1. the gas-phase dissociative electron attachment e⁻ + AlMe(SMe) → AlMe + SMe⁻: PBE0-D3(BJ)//ωB97X-D3(BJ) (remark: not checked against measurements) thermochemical threshold Eth(0 K) 0.75 eV
2. the gas-phase ion-pair formation e⁻ + BF2(OH) → BF(OH)⁺ + F⁻ + e⁻: CCSD(T)//ωB97X-D3(BJ) (remark: not checked against measurements) thermochemical threshold Eth(0 K) 11.55 eV
3. fragmentation of an isolated TaO(OH)2 molecule into TaO(OH)⁻ and OH upon electron attachment: CCSD(T)//ωB97X-D3(BJ) (remark: not checked against measurements) thermochemical threshold Eth(0 K) 4.27 eV
4. gas-phase dissociative electron attachment e⁻ + GeCpMe3 → GeMe3⁻ + Cp: PBE0-D3(BJ)//ωB97X-D3(BJ) (remark: not checked against measurements) thermochemical threshold Eth(0 K) 1.60 eV
5. gas-phase EI fragmentation SiHFClI + e⁻ → [SiHFCl]⁺ + I + 2e⁻: B2GP-PLYP-D3(BJ)//ωB97X-D3(BJ) (remark: not checked against measurements) thermochemical threshold Eth(0 K) 11.23 eV
6. electron-impact dissociative attachment of C2H3Cl gas forming CHClCH and H⁻, parent molecule: chloroethylene: ωB97M-V//ωB97X-D3(BJ) (remark: not checked against measurements) thermochemical threshold Eth(0 K) 4.02 eV
7. gas-phase dissociative ionization e⁻ + Ni(OH)(acac) → Ni(acac)⁺ + OH + 2 e⁻, acac: acetylacetonato: B2GP-PLYP-D3(BJ)//ωB97X-D3(BJ) (remark: not checked against measurements) thermochemical threshold Eth(0 K) 10.78 eV
8. gas-phase dissociative ionization e⁻ + GaMe2(O2CH) → GaMe(O2CH) + CH3⁺ + 2 e⁻: B2GP-PLYP-D3(BJ)//ωB97X-D3(BJ) (remark: not checked against measurements) thermochemical threshold Eth(0 K) 13.07 eV
9. the gas-phase dissociative ionization e⁻ + tBuCOOH → (CH3)3CCO2 + H⁺ + 2 e⁻, parent molecule: pivalic acid: ωB97M-V//ωB97X-D3(BJ) thermochemical threshold Eth(0 K) 18.11 eV
10. the gas-phase dissociative ionization e⁻ + ZnMe(dmp) → ZnMe⁺ + dmp + 2 e⁻, dmp: 3-dimethylaminopropyl: r2SCAN-D4//ωB97X-D3(BJ) (remark: not checked against measurements) thermochemical threshold Eth(0 K) 10.56 eV
11. electron-induced dipolar dissociation of gaseous RhOCl2 into Cl⁻ and RhOCl⁺: B2GP-PLYP-D3(BJ)//ωB97X-D3(BJ) (remark: not checked against measurements; a ground state's spin is unsure; spin-contaminated) thermochemical threshold Eth(0 K) 9.67 eV
12. F atom loss on electron ionization of gaseous Mo(CF3)F5 leaving a rearranged Mo(CF3)F4⁺ cation and 2 free electrons: B2GP-PLYP-D3(BJ)//ωB97X-D3(BJ) (remark: not checked against measurements) thermochemical threshold Eth(0 K) 12.73 eV
13. dissociative ionization of gaseous VO by electron impact to give V + O⁺ + 2 e⁻: r2SCAN-D4//ωB97X-D3(BJ) (remark: not checked against measurements; a ground state's spin is unsure) thermochemical threshold Eth(0 K) 20.81 eV
14. gas-phase dissociative electron attachment e⁻ + Ta(NMe2)2 → Ta(NMe2) + NMe2⁻: PBE0-D3(BJ)//ωB97X-D3(BJ) (remark: not checked against measurements) thermochemical threshold Eth(0 K) 3.44 eV
15. gas-phase dissociative ionization e⁻ + SnMe(SiH3) → Sn(SiH3)⁺ + CH3 + 2 e⁻: B2GP-PLYP-D3(BJ)//ωB97X-D3(BJ) (remark: not checked against measurements) thermochemical threshold Eth(0 K) 9.33 eV
16. dipolar dissociation (DD) channel e + CrS3 → S⁻ + [CrS2]⁺ + e (gas phase, rearranged cation): r2SCAN-D4//ωB97X-D3(BJ) (remark: not checked against measurements) thermochemical threshold Eth(0 K) 8.56 eV